DFT results

NaCa2InCl8 [P2/m, No. 10] / r2SCAN+rVV10 / 5s orbital population per In atom (occupied states) 0.8 / DOS-weighted average of E − E_VBM over occupied In 5s states -6.11 eV / 5p orbital population per In atom (occupied states) 1.4 / 3p orbital population per Cl atom (occupied states) 5.6 / DOS-weighted average of E − E_VBM over occupied Cl 3p states -1.18 eV
KB5O7(OH)2 [P21/c] / r2SCAN / 3p orbital population per K atom (occupied states) 6.0 / DOS-weighted average of E − E_VBM over occupied K 3p states -10.57 eV / 1s orbital population per H atom (occupied states) 0.4 / DOS-weighted average of E − E_VBM over occupied H 1s states -6.54 eV / 2p orbital population per B atom (occupied states) 1.1 / DOS-weighted average of E − E_VBM over occupied B 2p states -4.66 eV
EuCd(OH)2Cl2 [P3m1, No. 156] / r2SCAN / 5d orbital population per Eu atom (occupied states) 0.9 / Eu 5d-band center vs. EF (occupied states) -5.87 eV / 4f orbital population per Eu atom (occupied states) 6.9 / Eu 4f-band center vs. EF (occupied states) -0.25 eV / 4d orbital population per Cd atom (occupied states) 10 / Cd 4d-band center vs. EF (occupied states) -9.99 eV
orthorhombic chromium(II) iodide / r2SCAN+U+rVV10 / 3d orbital population per Cr atom (occupied states) 4.7 / DOS-weighted average of E − E_VBM over occupied Cr 3d states -1.81 eV / 5p orbital population per I atom (occupied states) 5.4 / DOS-weighted average of E − E_VBM over occupied I 5p states -2.67 eV
SrPdSnSb [Cmcm] / r2SCAN+rVV10 / 5s orbital population per Sb atom (occupied states) 1.7 / Sb 5s-band center vs. EF (occupied states) -9.64 eV / 5p orbital population per Sb atom (occupied states) 3.8 / Sb 5p-band center vs. EF (occupied states) -3.09 eV
Tl3In3GeBr8 [R-3m] / r2SCAN+rVV10 / 4s orbital population per Ge atom (occupied states) 2.0 / DOS-weighted average of E − E_VBM over occupied Ge 4s states -6.71 eV / 4p orbital population per Ge atom (occupied states) 1.6 / 4p orbital population per Br atom (occupied states) 5.3 / DOS-weighted average of E − E_VBM over occupied Br 4p states -2.66 eV
MgPd5Al2 [Pbam, No. 55] / r2SCAN / 4d orbital population per Pd atom (occupied states) 9.4 / Pd 4d-band center vs. EF (occupied states) -3.37 eV / 3p orbital population per Al atom (occupied states) 2.1 / Al 3p-band center vs. EF (occupied states) -4.05 eV
C19H14F3OP [P-1, No. 2] / r2SCAN+rVV10 / 2p orbital population per C atom (occupied states) 2.9 / DOS-weighted average of E − E_VBM over occupied C 2p states -3.95 eV / 1s orbital population per H atom (occupied states) 0.7 / DOS-weighted average of E − E_VBM over occupied H 1s states -4.94 eV / 3p orbital population per P atom (occupied states) 1.9 / DOS-weighted average of E − E_VBM over occupied P 3p states -4.67 eV